Calculated properties

Crystal & Space group & System & Functional & Density of states within about 0.2 eV of the Fermi level [states/eV per atom] & Energy relative to the unstrained cell [meV/atom] & Mean in-plane stress, positive in tension [GPa] \\
\hline
rhombohedral TaWCo$_{3}$Cu & R3m & +1% biaxial strain in the (0001) plane & DFT-LDA & 1.310 & 3.783 & 5.081 \\